Computed values

1. Mg4Pt3Zn in I4/mmm: r²SCAN reflectance (450 nm) 66 %, reflectance (550 nm) 67 %, reflectance (633 nm) 73 %, reflectance (650 nm) 74 %
2. tetragonal Li₂CeCoO₄ in I-42m: r2SCAN+U energy of formation -2.4 eV/atom
3. triclinic C₁₃H₁₃IO₄S in P-1: r2SCAN+rVV10 field gradient Vzz (S) -20.1 ×10²¹ V/m², field gradient's asymmetry (S) 0.24, quadrupole coupling size (S) 33.7 MHz, highest NQR line (S) 17.0 MHz, field gradient Vzz (I) 107 ×10²¹ V/m², field gradient's asymmetry (I) 0.06
4. rhombohedral Sc₄RhIr₂Ga in R-3m: r²SCAN mean Bader basin volume (Sc) 10.1 Å³, mean Bader basin volume (Rh) 22.0 Å³, mean Bader basin volume (Ir) 27.1 Å³, mean Bader basin volume (Ga) 19.8 Å³